First-principles data

crystal	case	method	remark	result
an adlayer of atomic C on Ir(211)	1.09 nm² cell	rev-vdW-DF2	lies above a mixture of thinner and denser layers in rev-vdW-DF2	surface work function at 6.4 adsorbates/nm² 5.86 eV; average Bader charge per adsorbate at a coverage of 6.4 nm⁻² -0.49 e
rutile-structured TiO2 with Ga-for-Ti and Cl-for-O substitutions (1 and 1, respectively, per 8-f.u. supercell)	lowest in energy of the arrangements tried, relaxed to σ_ij = 0, Cm space group	r2SCAN+rVV10	not checked against measurements	ECN of Ti 5.2; maximum Ti displacement from the ideal position 0.39 angstrom; maximum O displacement from the ideal position 0.14 angstrom; maximum Cl displacement from the ideal position 0.11 angstrom
4H-silicon carbide	vacancy–Si defect pair (V_{C}–Si_{C}), 4H structure, charge state +2, defect point group C1	RPBE at r2SCAN's lattice	-	mean separation of the defect's silicon atom from 4 neighbouring silicon atoms 2.183 angstrom
loss of one H atom from adsorbed CH2CH2I to the Rh(111) surface, leaving CH2CHI* and H*	-	harmonic transition-state theory on r2SCAN+rVV10//rev-vdW-DF2	the same calculation in rev-vdW-DF2 missed its lab check on barriers; only an estimate, as no saddle converged; the slab's lower magnetic state isn't used; a reactant or product has no intact minimum	log10 of the reverse rate constant in s⁻¹ at 300 °C, per site at unit coverages 8.0